DFT results

Within r2SCAN, PbMnSr2Te4 in P2/m, #10 is found to have a magnetic moment per atom of 0.62 Bohr magnetons per atom.